Simulation summary

Crystal; Case; Theory; Remark; Lasting energy change (of the relaxed slab and whatever left it, at rest, over the untouched slab and the free projectile) [eV]
(2×1)-reconstructed silicon (100) surface with one chlorine atom bonded to each dimer atom; one impact of a neutral 50 eV Ar atom, incident at 55° from the normal, on a line that passes 0.91 Å from Cl 1.9 Å above the top and 1.65 Å from Si 1.2 Å below the top, slab at 0 K; RPBE on r2SCAN geometries; "not checked against measurements; a longer run might end differently; one trajectory, not a mean"; 3.88
(101) face of low-cristobalite SiO2 carrying 4.9 Cl atoms per nm²; one impact of a neutral 25 eV Ar atom, incident along the normal, aimed at a point 0.1 Å from the highest Si atom, on a line that passes 0.79 Å from Cl 1.9 Å above the top and 0.10 Å from Si at the top, slab at 0 K; PBEsol on r2SCAN geometries; "not checked against measurements; one trajectory, not a mean"; 4.28